Q: What does TASK on r²SCAN geometries give for In2O3 (Ia-3) with Te on 3.12% of the In sites (9.5×10²⁰ cm⁻³) (periodic array of neutral dopants, site beside 6 O, at the undoped r2SCAN lattice, site symmetry 3, no spin-orbit coupling) (remark: not checked against measurements; another form is close in energy, and other methods may prefer it)?
A: The computed ⟨E⟩ − Ev of the impurity band in the bandgap is 1.14 eV, the computed minimum energy E_min of the impurity-derived gap states (vs. VBM) is 0.99 eV, the computed top of the impurity band in the band gap, measured from the valence band maximum is 1.18 eV, the occupied fraction of the impurity-derived gap states is 100 %, the Te-projected weight of the in-gap impurity band is 24 % and the weight of the in-gap impurity band on the neighbors of Te is 60 %.

Q: What does r2SCAN give for S-doped SnO2 (P42/mnm, 1.04% of O sites substituted, 5.7×10²⁰ cm⁻³) (dopants neutral and periodically arranged, cell fixed at undoped r2SCAN, Wyckoff site symmetry m, no SOC) (remark: not checked against measurements; another form is close in energy, and other methods may prefer it)?
A: The computed ⟨E⟩ − Ev of the impurity band in the bandgap is 0.39 eV, the computed minimum energy E_min of the impurity-derived gap states (vs. VBM) is 0.38 eV, the computed top of the impurity band in the band gap, measured from the valence band maximum is 0.41 eV, the occupied fraction of the impurity-derived gap states is 100 %, the S-projected weight of the in-gap impurity band is 47 % and the weight of the in-gap impurity band on the neighbors of S is 3 %.

Task: estimate the TASK on r²SCAN geometries result for MgZnO2 (Pmc21) with Ta replacing 6.25% of the Zn atoms, i.e. 1.3×10²¹ Ta atoms per cm³ (ordered alloy host, neutral periodic dopants, undoped r2SCAN lattice kept, Wyckoff site symmetry m, no SOC) (remark: not checked against measurements; another form is close in energy, and other methods may prefer it; dopant states pin the Fermi level, so the carrier count is an estimate).
Answer: computed ⟨E⟩ − Ev of the impurity band in the bandgap 2.75 eV, computed minimum energy E_min of the impurity-derived gap states (vs. VBM) 2.57 eV, computed top of the impurity band in the band gap, measured from the valence band maximum 2.80 eV, occupied fraction of the impurity-derived gap states 100 %, Ta-projected weight of the in-gap impurity band 4 % and weight of the in-gap impurity band on the neighbors of Ta 2 %

Q: What does HSE06 on r²SCAN geometries give for selenium-doped 4H-SiC (P6_3mc) containing 1.3×10²¹ cm⁻³ of substitutional Se_C (2.78% of that sublattice) (ordered neutral dopants, h site next to 4 Si, undoped-host r2SCAN lattice, site symmetry Cs, no SOC) (remark: not checked against measurements; another form is close in energy, and other methods may prefer it)?
A: The computed ⟨E⟩ − Ev of the impurity band in the bandgap is 2.13 eV, the computed minimum energy E_min of the impurity-derived gap states (vs. VBM) is 1.90 eV, the computed top of the impurity band in the band gap, measured from the valence band maximum is 2.33 eV, the occupied fraction of the impurity-derived gap states is 100 %, the Se-projected weight of the in-gap impurity band is 3 % and the weight of the in-gap impurity band on the neighbors of Se is 25 %.